First-principles data

We ran r²SCAN on BiNbO4 (#15) and found that its electron effective mass is 0.63 electron masses. When Tl2MnBr2Cl2 (#12) is calculated with r2SCAN+U+rVV10, the electron effective mass is 0.60 electron masses. When Ba2TbOsO6 (#225) is calculated with r²SCAN, the electron effective mass is 0.75 electron masses. We ran r2SCAN+rVV10 on C14H18CuMo4N10O13 (#2) and found that its electron effective mass is 12.00 electron masses. We ran r2SCAN+rVV10 on Bi4GeS7 (#8) and found that its electron effective mass is 0.27 electron masses. When CsKB8O12F2 (#150) is calculated with r²SCAN, the electron effective mass is 0.55 electron masses. When SrPt(PO4)2 (#12) is calculated with r²SCAN, the electron effective mass is 2.00 electron masses. We ran r²SCAN on Sc2Pd2BiSb (#6) and found that its electron effective mass is 0.72 electron masses. We ran r2SCAN+rVV10 on SrYAgSe3 (#11) and found that its electron effective mass is 0.46 electron masses. We ran r2SCAN+rVV10 on Rb2ReI2Cl4 (#12) and found that its electron effective mass is 11.00 electron masses. When Rb2YUTe4 (#10) is calculated with r2SCAN+rVV10, the electron effective mass is 0.50 electron masses. When K3Pm2BiSe6 (#12) is calculated with r2SCAN+rVV10, the electron effective mass is 0.82 electron masses.